Computed values

Calculations on a 3-atom Ti cluster on bare β-Si3N4(0001) (lowest form found, including any reaction with the surface) with rev-vdW-DF2 (remark: the same calculation in r2SCAN+rVV10 missed its lab check; it reacts with the surface, and a lower structure may well be missing; the surface is metastable, as it has a lower form) yield a binding energy per atom relative to isolated adatoms (positive = bound) of -0.37 eV, a formation energy per atom relative to the bulk metal of -1.00 eV and a binding energy per atom relative to free atoms (positive = bound) of 6.38 eV.